Calculated properties

Crystal	Symmetry	System	Theory	Remark	Result
hexagonal RbMgF3	P63/mmc	interstitial F, in the growth that favours it most	r²SCAN with HSE06 band edges	-	formation energy with Fermi level at valence band top (charge +1) 0.78 eV
Ba-Sn compound Ba3Sn2	P43212, no. 96	-	HSE06 with spin–orbit coupling	-	undoped Seebeck coefficient with scattering by density of states (300 K) -699 μV/K
Cr (111)/Ti2AlC (0001) interface	-	-	r²SCAN+rVV10	-	shortest distance across 2.50 Å
rubidium tetrachloroaurate (RbAuCl4)	C2/c, no. 15	197Au Mössbauer resonance	r²SCAN+rVV10	-	quadrupole splitting (Au) 0.39 mm/s; field gradient Vzz (Au) 3.53 ×10²¹ V/m²; field gradient's asymmetry (Au) 0.57
CaAgAs (10-10) covered by Ag2O3 (110)	-	-	r²SCAN+rVV10 with HSE06 band edges	-	conduction offset (film less substrate) -0.26 eV
Fe-Pd-Cu compound Fe4Pd15Cu	P4/mmm, no. 123	-	r²SCAN with spin–orbit coupling	-	magnetic anisotropy energy -0.11 meV per magnetic atom
BaAgBiTe3	P21/m	holes	HSE06 with spin–orbit coupling	-	Seebeck coefficient at 300 K (doping 1e+21 per cm³) 8 μV/K
Sc-Ir-Ag compound Sc6Ir5Ag	Immm, no. 71	-	DFT-r2SCAN	-	field gradient Vzz (Ag) -0.46 ×10²¹ V/m²; field gradient's asymmetry (Ag) 0.92
Fe5SiB2	I4/mcm, no. 140	neutral vacant Si site, Si-rich	DFT-r2SCAN	ends as B on Si's site beside a vacancy of B	formation energy 1.58 eV
Ag4HgGe2S7	Cc, no. 9	-	GW (G0W0@r²SCAN)	-	calculated band gap 1.83 eV
copper ruthenium oxide (Cu3Ru4O12)	Im-3, no. 204	-	DFT-r2SCAN	-	Curie temperature 216 K; mean field temperature 350 K; Curie Weiss temperature -157 K; magnon bandwidth 488 meV
C8H5F	P21/c	-	r²SCAN+rVV10	-	mean Bader charge (H) 0.09 e
Ir-Pd-In compound IrPdIn2	P4/mmm, no. 123	-	DFT-r2SCAN	-	field gradient Vzz (Ir) -4.99 ×10²¹ V/m²; field gradient's asymmetry (Ir) 0.00; quadrupole coupling size (Ir) 98.4 MHz; highest NQR line (Ir) 49.2 MHz
Li8N2Te	I41md, no. 109	O incorporated on the N sublattice, in the growth that favours it most	r²SCAN with HSE06 band edges	-	formation energy with Fermi level at valence band top (charge +1) -1.00 eV
Hf3Co2In3	P-62m	-	r²SCAN with spin–orbit coupling	-	magnetic anisotropy constant -0.79 MJ/m³; magnetic anisotropy energy -0.36 meV per magnetic atom
K3VO3S	P21/m, no. 11	Si incorporated on the vanadium sublattice, in the growth that favours it most	r²SCAN with HSE06 band edges	-	formation energy with Fermi level at valence band top (charge 0) 2.02 eV
Fd-3m C(100) on R-3m Tl2O(0001)	-	-	r²SCAN+rVV10 with HSE06 band edges	-	valence offset (film less substrate) -0.11 eV; conduction offset (film less substrate) 4.28 eV
indium vanadium selenide (InVSe3)	P21/m, no. 11	-	DFT-HSE06	-	calculated least direct gap 1.16 eV
hafnium tin oxide (Hf3SnO8)	P2, no. 3	Sn on the Hf site, site 1c at 0.5 0.5 0, in the growth that favours it most	r²SCAN with HSE06 band edges	further charges may be stable	formation energy with Fermi level at valence band top (charge 0) -0.03 eV
Ba3Rh2HfO9	P-3m1	-	DFT-HSE06	-	sizes of the largest moments within atomic spheres (Rh) 0.59 μB; sizes of the largest moments within atomic spheres (O) 0.16 μB
tetragonal lanthanum oxyfluoride	-	-	r²SCAN with HSE06 band edges	-	p type limit above valence band 1.51 eV; n type limit below conduction band 0.90 eV
magnesium manganese zirconium sulfide (MgMnZrS4)	Imma, no. 74	-	r²SCAN with spin–orbit coupling	-	magnetic anisotropy constant 0.0017 MJ/m³; magnetic anisotropy energy 0.0016 meV per magnetic atom
titanium cobalt nickel germanide (TiCoNiGe)	I-4m2, no. 119	-	r²SCAN with spin–orbit coupling	-	magnetic anisotropy constant 0.31 MJ/m³; magnetic anisotropy energy 0.094 meV per magnetic atom; magnetic anisotropy field 2.6 T; magnetic hardness parameter 2.08; bound on the energy product 18 kJ/m³
hexagonal La2O2S	P-3m1	on the r2SCAN structure	G0W0 and the Bethe-Salpeter equation, for the lowest exciton, which may be dark or indirect	estimated for the indirect exciton, with the direct one at 4.44 eV	calculated optical gap 4.11 eV
amorphous Se0.82Sb0.18	-	-	r²SCAN with HSE06's shift	-	calculated Tauc gap 1.491 eV; refractive index at 1550 nm 2.802
Ti-Fe-Al compound TiFeAl	Cmcm, no. 63	-	r²SCAN with spin–orbit coupling	-	magnetic anisotropy constant 0.32 MJ/m³; magnetic anisotropy energy 0.087 meV per magnetic atom; magnetic anisotropy field 2.3 T; magnetic hardness parameter 1.77; bound on the energy product 26 kJ/m³
TaGe2 contact on H-terminated diamond (100)	-	-	DFT-r2SCAN	-	interface energy 1.58 J/m²
barium gold silicide (BaAu2Si)	I-42d, no. 122	197Au Mössbauer resonance	DFT-r2SCAN	-	quadrupole splitting (Au) -4.90 mm/s; field gradient Vzz (Au) -43.5 ×10²¹ V/m²; field gradient's asymmetry (Au) 0.61
FePtSb4	P2/m	-	DFT-r2SCAN	-	field gradient Vzz (Pt) 12.8 ×10²¹ V/m²; field gradient's asymmetry (Pt) 0.46
ordered In0.75Al0.25Sb	I-42m, no. 121	Sb on the In site, site 4d at 0 0.5 0.25	DFT-HSE06	further charges may be stable	transition level above valence band (+2/+1) 0.37 eV; transition level below conduction band (+2/+1) 0.46 eV; transition level above valence band (+1/0) 0.72 eV; transition level below conduction band (+1/0) 0.11 eV
Y8FeGa2	C2/m	-	DFT-r2SCAN	-	electrons outside the atoms per formula unit 0.18
HfMnSi	I4/mmm	-	r²SCAN with spin–orbit coupling	-	orbital moments (spins along c, Hf) -0.008 μB; orbital moments (spins along c, Mn) 0.014 μB; orbital moments (spins along c, Si) -0.004 μB; orbital moments (spins along a, Hf) -0.013 μB; orbital moments (spins along a, Mn) 0.016 μB; orbital moments (spins along a, Si) -0.003 μB